r²SCAN gives SrAg2Al2 (I4/mmm) a DOS within ~0.2 eV of E_F of 0.446 states/eV per atom, an orientationally averaged unscreened plasma frequency of 5.557 eV, a free-carrier plasma energy in the ab plane of 5.278 eV, a Drude plasma frequency for light polarized along c of 6.077 eV, an orientationally averaged ρλ figure of merit of 13.03 10⁻¹⁶ Ω m² and an ab-plane ρ × λ of 13.58 10⁻¹⁶ Ω m².
r²SCAN gives TeSe3O12 (P2) a mean Te–neighbor distance (6 nearest neighbors) of 1.939 angstrom and a mean Se–neighbor distance (6 nearest neighbors) of 1.819 angstrom.
PET-OMat-S (machine-learned potential) predicts that Al3BN2P2 (Pm) has a polycrystalline shear modulus in the Voigt-Reuss-Hill approximation of 74.62 GPa, a Hill-averaged Young's modulus of 187.8 GPa, a Poisson's ratio (Hill) of 0.258, a longitudinal sound speed in the polycrystalline material of 9.000 km s⁻¹, a transverse elastic wave velocity in the polycrystal of 5.140 km s⁻¹ and a θ_D from the mean sound velocity of 716.8 K.
HSE predicts that PdNi2AgSn2 (Cmmm) (biaxial ε_∥ = +1.6%, (100) plane) has a DOS within ~0.2 eV of E_F of 0.419 states/eV per atom, an E(ε) − E(0) of 3.780 meV per atom and an average of the two in-plane principal stresses (tension taken as positive) of 2.004 GPa.
PBE0 predicts that AlInSbBi (Pmm2) (biaxial ε_∥ = -1.6%, (010) plane) (remark: doubtful: the run may have ended in a false, metastable or unconverged electronic or spin state) has a calculated energy gap of 0.34 eV.
GGA-PBEsol gives AgAl4Si (R-3m) a min. optical phonon freq. at Γ (imag. as negative) of 71.66 1/cm, a ρ_ab (phonon-limited, 300 K) of 12.53 μΩ cm, a 300 K lattice-scattering resistivity along c of 35.12 μΩ cm, an electron-phonon coupling constant λ of 0.512 and an electron mean free path at 300 K of 9.295 nm.
MACE-MPA-0 (machine-learned potential) gives NaNO2 (sodium nitrite) (Imm2) a heat of formation of -1.03 eV/atom. Measurements on it find a formation enthalpy of -359 kJ/mol (rhombic, 298 K).
r²SCAN+D4 gives Bi2TeO6 (Ccce) (constrained to the Bi2SeO6 lattice) a min. optical phonon freq. at Γ (imag. as negative) of -64.22 1/cm, a direction-averaged optical dielectric constant of 5.508 and a n_∞ (orientational average) of 2.347.